Calculated properties

formula, space group, theory, high-frequency dielectric constant, frequency of the lowest-lying optic mode at the zone centre [1/cm], highest phonon frequency at Γ with the non-analytical term correction [1/cm]
Sr3SiO5, I4/mcm, r2SCAN0, 3.05, 64, 1039